Task: estimate the DFT-r2SCAN result for Cu1 O6 V2 (P-1, No. 2) (uniaxial [001] strain of -2%).
Answer: average volume per atom 12.1 Å³/atom

Q: What does DFT-r2SCAN give for PbBeZn2Te4 (P3m1)?
A: The heat of formation is -0.41 eV atom⁻¹.

Q: What does r²SCAN+rVV10 give for Hf1 Mn4 Sc5 (P4/mmm, No. 123)?
A: The average volume per atom is 20.0 Å³/atom.

Task: estimate the DFT-PBEsol result for Ba2MnSe4 (Fmmm) (-3% uniaxial strain along [100]) (remark: not the ground state).
Answer: average volume per atom 26.4 Å³/atom

Q: What does evGW0@r²SCAN give for Ag2 Ga2 S5 Zn1 (Cm, No. 8)?
A: The calculated minimum direct band gap is 1.892 eV.

Task: estimate the PET-MAD-S 1.6 (machine-learned potential) result for Au2 Ge1 Se3 (P31m, No. 157).
Answer: average volume per atom 25.7 Å³/atom

Q: What does HSE12s give for Al3 Hf1 Ni1 Pt2 Zr2 (Imm2, No. 44) (remark: doubtful: it includes the strain energy of another functional's geometry)?
A: The configurational energy (Amm2 ordering taken as zero) is -10.63 meV/atom.

Q: What does DFT (LDA) give for Au1 Bi1 Sn1 (I4mm, No. 107) (remark: doubtful)?
A: The mean carrier speed at the Fermi energy is 8.566 10⁵ m/s.

Task: estimate the PET-MAD-S 1.6 (machine-learned potential) result for Pb3 Si3 Sn2 (Amm2, No. 38) ((001) biaxial strain, ε<sub>∥</sub> = +1.5%, ε<sub>⊥</sub> = 0).
Answer: energy relative to the unstrained structure 4.540 meV/atom and average in-plane stress (σ<sub>xx</sub> + σ<sub>yy</sub>)/2 (tensile > 0) 1.499 GPa

Task: estimate the DFT-HSE06 result for Cd4 S1 Se3 Te1 Zn1 (C2, No. 5) (C2 site ordering, fraction of unlike pairs = 40%).
Answer: average volume per atom 28.1 Å³/atom

Task: estimate the DFT-HSE06 result for SrTa2P2O11 (Cm).
Answer: calculated E<sub>g</sub> 4.51 eV

Q: What does HSE06+D3(BJ) give for Se10 Ti4 Zr1 (P-3m1, No. 164) (remark: doubtful: it includes the strain energy of another functional's geometry)?
A: The heat of formation is -1.31 eV atom⁻¹.

Q: What does DFT-PBEsol give for Au8 Pt1 (I4/mmm, No. 139) (remark: without LO-TO splitting)?
A: The highest-frequency Γ mode without LO–TO splitting is 140 cm⁻¹.

Task: estimate the PET-MAD-S 1.6 (machine-learned potential) result for Cd1 Mg1 O7 Zn5 (R3m, No. 160).
Answer: average volume per atom 12.3 Å³/atom

Q: What does DFT-r2SCAN give for Bi2 P2 Ta1 Ti3 (P3m1, No. 156)?
A: The heat of formation is -0.70 eV atom⁻¹.

Q: What does DFT-PBEsol give for Pb1 Se3 Sn1 (P4/mbm, No. 127)?
A: The average volume per atom is 27.6 Å³/atom.

Task: estimate the r²SCANh result for Al2 Ga1 N4 Sc1 (I-4m2, No. 119).
Answer: calculated E<sub>g</sub> 2.68 eV

Task: estimate the r²SCAN+D3(BJ) result for S3 Se5 Sn3 Zr1 (Cm, No. 8).
Answer: heat of formation -0.75 eV atom⁻¹

Task: estimate the SevenNet-0 (machine-learned potential) result for 5H-BaCrO<sub>3</sub> (P-3m1, No. 164) (remark: not the ground state; without LO-TO splitting).
Answer: highest-frequency Γ mode without LO–TO splitting 569 cm⁻¹

Q: What does DFT (LDA) give for WTi2IrO8 (Cmm2) (-1.5% uniaxial strain along [001])?
A: The calculated E<sub>g</sub> is 0.00 eV.

Task: estimate the HISS result for Nb2 Ni1 S4 Se2 (C2/m, No. 12).
Answer: calculated E<sub>g</sub> 0.00 eV

Q: What does DFT (LDA) give for Al6 Pt1 Ru5 (Cmmm, No. 65)?
A: The calculated E<sub>g</sub> is 0.00 eV.

Q: What does DFT-PBEsol give for Mo4 Nb3 Ru2 (P-3m1, No. 164)?
A: The average volume per atom is 15.5 Å³/atom.

Q: What does SevenNet-0 (machine-learned potential) give for F8 Li2 Y1 Yb1 (I-4, No. 82)?
A: The elastic stiffness constant C<sub>44</sub> is 27.54 GPa, the Poisson's ratio from the Hill-averaged bulk and shear moduli is 0.355, the v<sub>L</sub> (polycrystal) is 4.800 km s⁻¹, the polycrystalline transverse sound velocity is 2.276 km s⁻¹ and the θ<sub>D</sub> from elastic constants is 330.3 K.